Calculated properties

r2SCAN with HSE06 band edges predicts that interstitial O in perovskite YGaO3 [Pnma] has a (+2/+1) double donor level above the valence band of 0.46 eV, a (+2/+1) double donor level below the conduction band of 5.36 eV, a (+1/0) donor level above the valence band of 1.19 eV, a (+1/0) donor level below the conduction band of 4.63 eV, a (0/-2) transition level above the valence band of 3.49 eV and a (0/-2) transition level below the conduction band of 2.32 eV. r2SCAN+rVV10 with HSE06 band edges gives a lithium atom occupying a mercury lattice site in MgHgSe₂ [P3m1, trigonal] (remark: further charges may be stable) a (+1/-1) transition level above the valence band of 0.11 eV and a (+1/-1) transition level below the conduction band of 1.04 eV. DFT-HSE06 predicts that interstitial O in Bi14Mo5O36 [C2] (remark: further charges may be stable) has a (0/-2) transition level above the valence band of 1.22 eV and a (0/-2) transition level below the conduction band of 2.41 eV. DFT-HSE06 gives a fluorine atom occupying an oxygen lattice site in aragonite calcium carbonate (site 4c at 0.1 0.25 0.58) (remark: further charges may be stable) a (+1/-1) transition level above the valence band of 3.32 eV and a (+1/-1) transition level below the conduction band of 2.90 eV. DFT-r2SCAN gives the (112̄1) facet of LuAgPb [P6̄2m, hexagonal] (half a layer of AgPb termination above Lu and, on the other side, half a layer of AgPb termination above 2 Pb) a mean specific surface energy of 1.02 J/m² and a mean tensile surface stress averaged over in-plane directions of 1.3 N/m. r2SCAN with HSE06 band edges predicts that a fluorine atom occupying an oxygen lattice site in Sr₂Sb₂O₂Se₃ [C2/m, monoclinic] (in the growth that favours it most) (remark: By its imaginary polar vibration the perfect crystal would distort at 0 K, and these numbers are for the undistorted form) has a defect formation energy at the valence band maximum (q = +1) of 0.47 eV, a defect formation energy at the valence band maximum (q = 0) of 1.28 eV and a defect formation energy at the valence band maximum (q = -1) of 2.21 eV. r2SCAN+rVV10 gives PuIBr [C2/m, monoclinic] a magnitude of the spin contribution to the plutonium magnetic moment in the presence of SOC of 5.10 μ_B and a net spin magnetic moment including spin–orbit interaction of 5.87 μB per formula unit. DFT-r2SCAN gives the (110) facet of K₃ZnH₅ [I4/mcm, tetragonal] (half a layer of K₂H₂ termination above K, from the bulk band edges) an electron affinity of 0.2 eV.